{"formula": "S3Sb4Te3", "case": "2D sheet, +0.5% equibiaxial in-plane strain", "xc": "DFT (PBE)", "remark": "doubtful", "E_vac − E_VBM [eV]": 5.95}
{"formula": "lead selenite", "case": "2D sheet, +1.5% equibiaxial in-plane strain", "xc": "DFT (PBEsol)", "E_vac − E_VBM [eV]": 6.00}
{"formula": "germanium selenide", "case": "2D sheet, -2% equibiaxial in-plane strain", "xc": "DFT (PBE)", "E_vac − E_VBM [eV]": 4.21}
{"formula": "GaInS2", "case": "2D sheet, +0.5% equibiaxial in-plane strain", "xc": "HSE06 hybrid DFT", "remark": "doubtful", "E_vac − E_VBM [eV]": 7.05}
{"formula": "Ga2SSe", "case": "2D sheet, +4% equibiaxial in-plane strain", "xc": "DFT (PBE)", "remark": "doubtful", "E_vac − E_VBM [eV]": 5.75}
{"formula": "SSeW", "case": "2D sheet, -1% equibiaxial in-plane strain", "xc": "DFT (PBE)", "remark": "doubtful", "E_vac − E_VBM [eV]": 5.02}
{"formula": "PtSe2", "case": "sheet", "xc": "r2SCAN meta-GGA", "E_vac − E_VBM [eV]": 5.96}
{"formula": "Br2CuLi", "case": "2D sheet, uniaxial strain of +0.5% in the sheet plane, transverse to the shortest primitive vector", "xc": "DFT-LDA", "remark": "doubtful: the reference from which the result counts may be unsound", "E_vac − E_VBM [eV]": 5.67}
{"formula": "BiBr5ISb", "case": "2D sheet, +0.75% equibiaxial in-plane strain", "xc": "DFT (PBE)", "remark": "doubtful", "E_vac − E_VBM [eV]": 6.82}
{"formula": "MgO2Pb", "case": "2D sheet", "xc": "RPBE", "remark": "doubtful", "E_vac − E_VBM [eV]": 4.27}
{"formula": "InCl3", "case": "sheet, on the lattice of InBr3", "xc": "r2SCAN meta-GGA", "E_vac − E_VBM [eV]": 8.64}
{"formula": "InSbTe3", "case": "2D sheet", "xc": "AM05", "remark": "doubtful", "E_vac − E_VBM [eV]": 4.74}
{"formula": "Bi2O4Sr", "case": "2D sheet, -0.75% equibiaxial in-plane strain", "xc": "DFT (PBE)", "E_vac − E_VBM [eV]": 4.73}
{"formula": "SSe3Zr2", "case": "2D sheet", "xc": "DFT (PBEsol)", "E_vac − E_VBM [eV]": 5.78}
{"formula": "bismuth chloride", "case": "2D sheet, uniaxial strain of -1.6% in the sheet plane, transverse to the shortest primitive vector", "xc": "revPBE", "E_vac − E_VBM [eV]": 7.74}
{"formula": "arsenic telluride", "case": "2D sheet, +1.5% uniaxial strain along the shortest lattice vector, other dimensions fixed", "xc": "DFT (PBE)", "E_vac − E_VBM [eV]": 4.72}
{"formula": "BiScSeTe2", "case": "sheet, +4.8% uniaxial strain along a shortest lattice vector, other dimensions held", "xc": "AM05", "E_vac − E_VBM [eV]": 5.56}
{"formula": "GeBrI", "case": "sheet, +0.5% biaxial strain in its plane", "xc": "DFT (PBE)", "remark": "doubtful", "E_vac − E_VBM [eV]": 6.31}
{"formula": "PtSSe", "case": "2D sheet, +1% equibiaxial in-plane strain", "xc": "DFT (PBE)", "E_vac − E_VBM [eV]": 5.88}
{"formula": "GaS", "case": "sheet", "xc": "r2SCAN meta-GGA", "E_vac − E_VBM [eV]": 6.51}
{"formula": "GeSb2Se4", "case": "2D sheet", "xc": "r2SCAN meta-GGA", "remark": "doubtful", "E_vac − E_VBM [eV]": 5.81}
{"formula": "As2Ge3P4Si3", "case": "2D sheet, +2% equibiaxial in-plane strain", "xc": "r²SCAN+D3(BJ)", "remark": "doubtful", "E_vac − E_VBM [eV]": 5.85}
{"formula": "PtS4Sn", "case": "2D sheet, cell parameters taken from SnPtSe4", "xc": "r2SCAN meta-GGA", "E_vac − E_VBM [eV]": 6.64}
{"formula": "Ga2TeSe", "case": "sheet, +0.5% biaxial strain in its plane", "xc": "DFT (PBEsol)", "remark": "doubtful", "E_vac − E_VBM [eV]": 5.45}
{"formula": "Bi2GeTe4", "case": "2D sheet", "xc": "PW91", "remark": "doubtful", "E_vac − E_VBM [eV]": 4.71}
{"formula": "GST124", "case": "2D sheet", "xc": "HSE06 hybrid DFT", "remark": "doubtful", "E_vac − E_VBM [eV]": 5.40}
{"formula": "MoO3", "case": "sheet", "xc": "rSCAN", "E_vac − E_VBM [eV]": 8.93}
{"formula": "MoTe4W", "case": "2D sheet", "xc": "DFT (PBEsol)", "E_vac − E_VBM [eV]": 4.80}
{"formula": "STe3W2", "case": "2D sheet, +3% equibiaxial in-plane strain", "xc": "DFT-LDA", "remark": "doubtful", "E_vac − E_VBM [eV]": 5.25}
{"formula": "In6SSe5", "case": "2D sheet", "xc": "DFT (PBEsol)", "E_vac − E_VBM [eV]": 6.08}
{"formula": "SnSSe", "case": "sheet, +1.6% biaxial strain in its plane", "xc": "r²SCAN+rVV10", "remark": "doubtful", "E_vac − E_VBM [eV]": 6.78}
{"formula": "titanium disulfide", "case": "2D sheet", "xc": "DFT (PBE)", "E_vac − E_VBM [eV]": 5.75}